Computed values

Within SevenNet-l3i5 (machine-learned potential), the point defect F_{N} (site 2 of 4) in Ti8N5 (space group P-4m2, no. 115) (1 in 10) is found to have a substitution energy of 0.26 eV.
The point defect Zn_{Co} in CoWP (space group Pnma, no. 62) (1 in 8) was studied in PBE, where its substitution energy equals 2.70 eV.
Al substituting for Si in TiPtSi (space group Pnma) (1 in 8) was studied in optB88-vdW (remark: doubtful: it includes the strain energy of another functional's geometry), where its substitution energy equals 0.34 eV.
The point defect I_{Te} (site 2 of 4) in GeBi4Te7 (space group P-3m1, no. 164) (1 in 21) was studied in r2SCAN+rVV10 (remark: doubtful: it includes the strain energy of another functional's geometry), where its substitution energy equals 0.16 eV.
Within LDA, Sn substituting for In (site 1 of 2) in In2Ga2AlAs5 (space group Cm) (1 in 6) (remark: doubtful: it includes the strain energy of another functional's geometry) is found to have a substitution energy of 0.73 eV.
The point defect In_{Al} (next to 5 Al and 6 Cu) in η2-AlCu (1 in 15) was studied in PBE, where its substitution energy equals 0.65 eV.
C substituting for Ge (next to 4 Ge) in SiGe7 (space group P-43m) (1 in 56) was studied in PET-OMat-S (machine-learned potential), where its substitution energy equals 2.23 eV.
Within PBEsol, the point defect Cu_{Mg} in ilmenite-type MgSnO3 (1 in 8) is found to have a substitution energy of 5.37 eV.
The point defect Si_{As} in thortveitite-type Mg2As2O7 (1 in 6) was studied in LDA (remark: doubtful: it includes the strain energy of another functional's geometry), where its substitution energy equals -2.71 eV.
The point defect P_{Si} (site 4 of 4) in SiGe (space group Pm, no. 6) (1 in 16) was studied in LDA, where its substitution energy equals 0.32 eV.
Within PBEsol, the point defect Ge_{Ga} (site 1 of 2) in Ga2AlP3 (space group P3m1, no. 156) (1 in 8) is found to have a substitution energy of 1.47 eV.
The point defect Bi_{Se} in sudovikovite (PtSe2) (under +1.6% of biaxial strain in the (0001) plane, 1 in 18) was studied in SevenNet-0 (machine-learned potential) (remark: doubtful: it includes the strain energy of another functional's geometry), where its substitution energy equals -0.08 eV.
The point defect Ga_{Al} (site 2 of 5) in WMoAl10 (space group P312, no. 149) (1 in 30) was studied in PBEsol, where its substitution energy equals 0.34 eV.
The point defect Ga_{Ge} (next to 3 Ge and 1 Si) in Ge5SiC2 (space group P3m1, no. 156) (1 in 20) was studied in PET-OMAD-S (machine-learned potential), where its substitution energy equals -0.14 eV.
Within r2SCAN, the point defect Fe_{Co} in rutile CoF2 (under -1.6% of biaxial strain in the (001) plane, 1 in 8) (remark: doubtful: it includes the strain energy of another functional's geometry) is found to have a substitution energy of -0.25 eV.
Within PET-OMat-S+D3(BJ) (machine-learned potential), Bi substituting for Se (site 3 of 3) in Mo2Se3Te (space group P3m1) (under -1.5% of biaxial strain in the (0001) plane, 1 in 12) is found to have a substitution energy of 1.72 eV.
The point defect Al_{Si} in Co3NiSi8 (space group Pm-3m, no. 221) (1 in 16) was studied in PBEsol (remark: doubtful: it includes the strain energy of another functional's geometry), where its substitution energy equals 0.22 eV.
Sb substituting for Sn in HfSn3S8 (space group R-3m) (1 in 6) was studied in PBE, where its substitution energy equals 0.69 eV.
Within WC, the point defect Li_{Zn} in rock-salt ZnO (space group Fm-3m, no. 225) (1 in 16) (remark: doubtful: it includes the strain energy of another functional's geometry) is found to have a substitution energy of 0.00 eV.
Within PBE+D3, the point defect Be_{Al} in Ga3AlSb2As2 (space group P-4m2, no. 115) (1 in 4) (remark: doubtful: it includes the strain energy of another functional's geometry) is found to have a substitution energy of 0.57 eV.
Sb substituting for Se (site 3 of 4) in TiSnSe4 (space group P3m1) (1 in 16) was studied in PBE+D3(BJ) (remark: doubtful), where its substitution energy equals 1.52 eV.
Within PET-OMAD-S (machine-learned potential), the point defect P_{Se} in NiSe2 (space group Pa-3, no. 205) (1 in 16) is found to have a substitution energy of -0.10 eV.
The point defect P_{S} (next to 3 Sb) in SbNbS4 (space group P-6m2, no. 187) (1 in 16) was studied in PBE+D3(BJ), where its substitution energy equals 0.98 eV.
Within PBE, the point defect Bi_{Se} (site 1 of 4) in SnPtS2Se2 (space group P3m1, no. 156) (1 in 12) (remark: doubtful: it includes the strain energy of another functional's geometry) is found to have a substitution energy of 1.00 eV.
The point defect Se_{P} in filled skutterudite LaFe4P12 (1 in 24) was studied in MACE-MPA-0 (machine-learned potential), where its substitution energy equals 0.62 eV.
The point defect C_{N} (next to 4 Ge) in SnGe5N8 (space group R-3m, no. 166) (1 in 16) was studied in PBEsol, where its substitution energy equals 2.98 eV.
The point defect Ba_{Cs} in CsHg2 (space group Fd-3m, no. 227) (1 in 8) was studied in RPBE (remark: doubtful: it includes the strain energy of another functional's geometry), where its substitution energy equals -0.19 eV.
Within SevenNet-0 (machine-learned potential), the point defect Mn_{Mo} (site 2 of 2) in MoN (space group P63/mmc, no. 194) (1 in 16) is found to have a substitution energy of 0.17 eV.
Within PBE, Te substituting for Sb in Ir2SbAsS2 (space group P21) (1 in 4) (remark: doubtful: it includes the strain energy of another functional's geometry) is found to have a substitution energy of 1.00 eV.
The point defect Al_{Co} in CoGa2O4 (space group I41/amd, no. 141) (1 in 4) was studied in r2SCAN (remark: doubtful: it includes the strain energy of another functional's geometry), where its substitution energy equals -2.56 eV.
Within LDA, the point defect Zn_{Al} in Mg2AlIn (space group P2/m, no. 10) (1 in 8) (remark: doubtful: it includes the strain energy of another functional's geometry) is found to have a substitution energy of 0.01 eV.
The point defect Fe_{Ru} in TiNbRu2 (space group Fm-3m, no. 225) (1 in 16) was studied in SevenNet-0 (machine-learned potential), where its substitution energy equals 0.54 eV.